Calculated properties

| formula | space group | method | remark | ΔE_mix vs. R3c Ag₃PO₄ and R3c Ag₃AsO₄ [meV/atom] |
|---|---|---|---|---|
| Ag₆AsO₈P | R3 | PBEsol+D3 | doubtful: it includes the strain energy of another functional's geometry | 1.981 |